DFT results

With PBEsol, we obtain for a neutral scandium monovacancy in YScAgIn (F-43m) (32-atom cell, from the pure elements) a formation energy of 1.95 eV.
Calculations on a neutral antimony monovacancy (4-fold site) in MgLa2Ni4Sb3 (P-4m2) (30-atom cell, from the pure elements) with r2SCAN+rVV10 yield a formation energy of 4.34 eV.
Calculations on a neutral silver monovacancy (site 5 of 5) in Ag7Te3Se (Cm) (33-atom cell, from the pure elements) with r2SCAN yield a formation energy of 0.40 eV.
Calculations on a neutral rhodium monovacancy (next to 8 Rh and 4 Sn) in WRh6Sn (P4/mmm) (32-atom cell, from the pure elements) with PBEsol yield a formation energy of 1.38 eV.
With SevenNet-l3i5 (machine-learned potential), we obtain for a neutral Cd interstitial in Mg3Cd3STe5 (P3m1) (48-atom cell, from the pure elements) a formation energy of 1.01 eV.
Calculations on neutral antisite phosphorus on the gallium sublattice (site 3 of 4) in InGa4BP6 (P3m1) (48-atom cell, from the pure elements) with PBEsol yield a formation energy of 2.52 eV.
With TM, we obtain for neutral antisite palladium on the hafnium sublattice (next to 6 Hf, 4 Pd and 5 Si) in Hf3PdNiSi3 (Amm2) (48-atom cell, from the pure elements) (remark: doubtful: it includes the strain energy of another functional's geometry) a formation energy of 1.71 eV.
With r2SCAN, we obtain for a neutral Ni vacancy in ScNi2P2 (I4/mmm) (25-atom cell, from the pure elements) a formation energy of 0.63 eV.
Calculations on neutral antisite sulfur on the antimony sublattice (site 3 of 4) in a sheet of Sb4STe5 (20-atom cell, from the pure elements) with BLYP (remark: doubtful: it includes the strain energy of another functional's geometry) yield a formation energy of 1.14 eV.
Calculations on a neutral phosphorus monovacancy in BaThP2O8 (C2/c) (48-atom cell, from the pure elements) with MACE-MPA-0 (machine-learned potential) yield a formation energy of 11.54 eV.
Calculations on the neutral cobalt self-interstitial in Y2Co2Ga (P4/mbm) (30-atom cell, from the pure elements) with PET-OMat-S (machine-learned potential) (remark: doubtful: it relaxed to a cell whose proportions differ from the given one's by over 8%) yield a formation energy of 0.94 eV.
Calculations on a neutral phosphorus monovacancy (site 3 of 6) in In4Ga3P6As (Imm2) (28-atom cell, from the pure elements) with MACE-MPA-0 (machine-learned potential) yield a formation energy of 1.91 eV.